Simulation summary

When Fe2ScO2F5 (P2_1/c, No. 14) is calculated with r2SCAN+U, the largest atomic moment is 3.93 μB, the magnetisation is 0.00 T and the lead of parallel spins over the best other order is -178 meV per magnetic atom.
We ran r2SCAN+U on Sr3Cr2O7 (I4/mmm) and found that its largest atomic moment is 1.63 μB, its magnetisation is 0.00 T and its lead of parallel spins over the best other order is -53 meV per magnetic atom.
When Mn2CrO6 (P42/mnm) is calculated with r2SCAN+U, the largest atomic moment is 2.56 μB, the magnetisation is 0.00 T and the lead of parallel spins over the best other order is -15.7 meV per magnetic atom.
When NiCoIr2O6 (Pmn2_1, No. 31) is calculated with r2SCAN+U, the largest atomic moment is 2.59 μB, the magnetisation is 0.00 T, the size of the spin polarisation at Fermi level is 0.00 % and the lead of parallel spins over the best other order is -61.3 meV per magnetic atom.
When AlCrGeSe5 (P2_1/c, No. 14) is calculated with r2SCAN+rVV10, the largest atomic moment is 2.96 μB, the magnetisation is 0.00 T and the lead of parallel spins over the best other order is -1 meV per magnetic atom.
We ran r2SCAN+U on FeRuTcO6 (C2, No. 5) and found that its largest atomic moment is 3.95 μB, its magnetisation is 0.62 T and its lead of parallel spins over the best other order is 17 meV per magnetic atom.
When CoMnO2(BO3) (P2_1/c, No. 14) is calculated with r²SCAN, the largest atomic moment is 2.42 μB, the magnetisation is 0.00 T and the lead of parallel spins over the best other order is -6 meV per magnetic atom.
When MnFeF5 (Cmcm, No. 63) is calculated with r2SCAN+U, the largest atomic moment is 4.14 μB, the magnetisation is 0.00 T and the lead of parallel spins over the best other order is -91 meV per magnetic atom.